Al(CH3)3_ads → Al(CH3)2_ads + CH3_ads on the Rh(211) slab (areal density of preadsorbed CH3 = 7.5 nm⁻²) (simulation cell of 1.07 nm² in the surface plane) was studied in r2SCAN+rVV10//rev-vdW-DF2 (remark: the same calculation in rev-vdW-DF2 missed its lab check on clean surfaces' barriers; the layer rearranges into a higher form than its reference, and a lower one may exist; the slab's lower magnetic state isn't used), where its transition-state level on the energy profile, with the gas-phase reactant as zero equals 0.13 eV. SiH3CH3* dissociation into SiH2CH3* and H* on Si-terminated Mo3Si(110) with 17.0 preadsorbed O atoms per nm² (simulation cell of 1.35 nm² in the surface plane) was studied in optB88-vdW//rev-vdW-DF2 (remark: the same calculation in rev-vdW-DF2 missed its lab check on clean surfaces' barriers; the layer has a lower arrangement that the search missed; the surface itself rearranges; counts from the reactant's rearranged layer; the top may be too high, as its layer is in a higher form than the reactant's; the search may have missed a lower arrangement of the layer; may include a further rebuilding of the surface), where its transition-state level on the energy profile, with the gas-phase reactant as zero equals 0.17 eV. Cl loss from SiH3Cl* to give SiH3* and Cl* on the Si-terminated (112) facet of tetragonal-phase MoSi2 already carrying 16.9 F adatoms per nm² (simulation cell of 1.24 nm² in the surface plane) was studied in r2SCAN+rVV10//rev-vdW-DF2 (remark: the same calculation in rev-vdW-DF2 missed its lab check on clean surfaces' barriers; the layer has a lower arrangement that the search missed; the surface itself rearranges; may include a further rebuilding of the surface), where its transition-state level on the energy profile, with the gas-phase reactant as zero equals 2.44 eV and its difference in gas-referenced transition-state energy between the covered and clean surfaces (covered − clean) equals 2.38 eV. SiH3N(CH3)2* dissociation into SiH2N(CH3)2* and H* on Si-terminated TaSi2(10-12) with 17.7 preadsorbed Ta atoms per nm² (simulation cell of 1.53 nm² in the surface plane) was studied in r2SCAN+rVV10//rev-vdW-DF2 (remark: the same calculation in rev-vdW-DF2 missed its lab check on clean surfaces' barriers; the layer has a lower arrangement that the search missed), where its transition-state level on the energy profile, with the gas-phase reactant as zero equals -3.86 eV. the reaction ScCp2Cl* → ScCpCl* + (Cp)* on Al/Sc-terminated Al3Sc(111) precovered with 10.3 H per nm² (simulation cell of 2.03 nm² in the surface plane) was studied in optB88-vdW//rev-vdW-DF2 (remark: the same calculation in rev-vdW-DF2 missed its lab check on clean surfaces' barriers; any barrier to entering the layer is left out; DFT didn't follow the whole path), where its transition-state level on the energy profile, with the gas-phase reactant as zero equals -0.36 eV. Within optB88-vdW//rev-vdW-DF2, the loss of one O atom from adsorbed HCOOH to the Mo(321) surface, leaving CHOH* and O*, at a CO precoverage of 9.0 per nm² (simulation cell of 1.11 nm² in the surface plane) (remark: the same calculation in rev-vdW-DF2 missed its lab check on clean surfaces' barriers; the layer has a lower arrangement that the search missed; the barrier may be too high, as the path starts above the reactants' lowest state; the layer rearranges into a higher form than its reference, and a lower one may exist; the search may have missed a lower arrangement of the layer; any barrier to entering the layer is left out) is found to have a transition-state level on the energy profile, with the gas-phase reactant as zero of -0.89 eV. Within r2SCAN+rVV10//rev-vdW-DF2, the reaction Ni(iPr-dad)2* → Ni(CH3CH(CH3)NCHCHNC(CH3)CH3)(iPr-dad)* + H* on Ni/Si-terminated NiSi(111) precovered with 2.6 H per nm² (1.54 nm² cell, iPr-dad: 1,4-diisopropyl-1,4-diazabutadiene) (remark: the same calculation in rev-vdW-DF2 missed its lab check on clean surfaces' barriers; any barrier to entering the layer is left out) is found to have a transition-state level on the energy profile, with the gas-phase reactant as zero of -1.33 eV. Within RPBE//rev-vdW-DF2, the reaction Ru(acac)2(CO)2* → Ru(acac)2(CO)* + CO* on Ru(0001) precovered with 5.7 CO per nm² (1.59 nm² cell, acac: acetylacetonate) (remark: any barrier to entering the layer is left out) is found to have a transition-state level on the energy profile, with the gas-phase reactant as zero of 2.38 eV. Within RPBE//rev-vdW-DF2, the reaction CH3OH* → CH3* + OH* on Ir(111) precovered with 7.8 Cl per nm² (1.03 nm² cell) (remark: the search may have missed a lower arrangement of the layer; a lower path, on which other bonds change too, may exist) is found to have a transition-state level on the energy profile, with the gas-phase reactant as zero of 3.23 eV and a difference in gas-referenced transition-state energy between the covered and clean surfaces (covered − clean) of 0.99 eV. Within optB88-vdW//rev-vdW-DF2, the reaction Al(CH3CH(CH2)CH3)3* → Al(CH3CH(CH2)CH3)2* + CH3CH(CH2)CH3* on Al-terminated RuAl(100) precovered with 6.2 CO per nm² (1.61 nm² cell) (remark: the same calculation in rev-vdW-DF2 missed its lab check on clean surfaces' barriers; the barrier may be far too high, as the path may not begin at the reactant's lowest pose; the layer rearranges into a higher form than its reference, and a lower one may exist; any barrier to entering the layer is left out; only an estimate, as no saddle converged) is found to have a transition-state level on the energy profile, with the gas-phase reactant as zero of -0.57 eV. the reaction C2H2* → 2 CH* on Al-terminated θ-CuAl2(001) precovered with 5.5 N per nm² (simulation cell of 1.46 nm² in the surface plane) was studied in optB88-vdW//rev-vdW-DF2 (remark: the same calculation in rev-vdW-DF2 missed its lab check on clean surfaces' barriers; the barrier may be too high, as the path starts above the reactants' lowest state; the surface itself rearranges; the layer rearranges into a higher form than its reference, and a lower one may exist; any barrier to entering the layer is left out), where its transition-state level on the energy profile, with the gas-phase reactant as zero equals -1.27 eV. the reaction TiCpCl3* → TiCpCl2* + Cl* on Si-terminated C54-TiSi2(111) precovered with 5.1 I per nm² (simulation cell of 1.36 nm² in the surface plane) was studied in r2SCAN+rVV10//rev-vdW-DF2 (remark: the same calculation in rev-vdW-DF2 missed its lab check on clean surfaces' barriers; any barrier to entering the layer is left out), where its transition-state level on the energy profile, with the gas-phase reactant as zero equals -0.06 eV. the reaction Si3H8* → SiH3SiHSiH3* + H* on Si-terminated NbSi2(10-12) precovered with 7.8 CH3O per nm² (1.53 nm² cell) was studied in r2SCAN+rVV10//rev-vdW-DF2 (remark: the same calculation in rev-vdW-DF2 missed its lab check on clean surfaces' barriers; the surface itself rearranges; the barrier may be too low, as DFT didn't follow the whole path), where its transition-state level on the energy profile, with the gas-phase reactant as zero equals 1.72 eV. Within RPBE//rev-vdW-DF2, the reaction SiH3CH3* → CH3* + SiH3* on Ni-terminated δ-Ni2Si(100) (axes b < a < c) precovered with 2.9 PF3 per nm² (simulation cell of 1.05 nm² in the surface plane) (remark: the barrier may be too high, as the path starts above the reactants' lowest state; the layer rearranges into a higher form than its reference, and a lower one may exist) is found to have a transition-state level on the energy profile, with the gas-phase reactant as zero of 0.77 eV. Within optB88-vdW//rev-vdW-DF2, the reaction HCl* → Cl* + H* on Si-terminated MnP-type RhSi(011) (axes b < a < c) precovered with 8.8 Cl per nm² (simulation cell of 1.58 nm² in the surface plane) (remark: the same calculation in rev-vdW-DF2 missed its lab check on clean surfaces' barriers; the saddle has no imaginary mode on a rigid slab; any barrier to entering the layer is left out) is found to have a transition-state level on the energy profile, with the gas-phase reactant as zero of 0.29 eV. Within RPBE//rev-vdW-DF2, CH3Cl* → CH3* + Cl* on Cu(111) is found to have a transition-state level on the energy profile, with the gas-phase reactant as zero of 1.05 eV.